Ag3Ge (P-6m2, hexagonal)
functional: PBE
remark: doubtful
mean Fermi speed: 11.00 10⁵ m/s

WC-type VN (P-6m2)
functional: revPBE
mean Fermi speed: 2.503 10⁵ m/s

NiCu3 (Pmmm, orthorhombic)
functional: LDA
mean Fermi speed: 5.129 10⁵ m/s

ZrSeTe (R3m, rhombohedral)
functional: PBE
mean Fermi speed: 2.244 10⁵ m/s

TiTaRu2 (Fm-3m, cubic)
functional: PBEsol
mean Fermi speed: 3.550 10⁵ m/s

B11 TiAg (P4/nmm)
functional: PBE
remark: doubtful
mean Fermi speed: 2.605 10⁵ m/s

β-Tl
functional: PBE
mean Fermi speed: 12.12 10⁵ m/s

ordered In0.5Ga0.5Sb (Cm, monoclinic)
functional: PBE
remark: doubtful
mean Fermi speed: 8.506 10⁵ m/s

MoSiC2 (P3m1, trigonal)
functional: r2SCAN
mean Fermi speed: 3.828 10⁵ m/s

LuIn3 (Pm-3m, cubic)
functional: LDA
remark: doubtful
mean Fermi speed: 7.194 10⁵ m/s

BaSi (Cmcm)
functional: PBE+D3(BJ)
remark: doubtful
mean Fermi speed: 2.898 10⁵ m/s

HfN (P6_3/mmc, hexagonal)
functional: PBEsol
remark: doubtful
mean Fermi speed: 5.122 10⁵ m/s

Nb2CN (P3m1, trigonal)
functional: PBE
remark: doubtful
mean Fermi speed: 3.229 10⁵ m/s

B2 CoAl (Pm-3m, cubic)
functional: PBE
remark: doubtful
mean Fermi speed: 2.914 10⁵ m/s

TiSi (P63/mmc)
functional: WC
mean Fermi speed: 2.933 10⁵ m/s

BaAu2 (P6/mmm, hexagonal)
functional: LDA
mean Fermi speed: 6.985 10⁵ m/s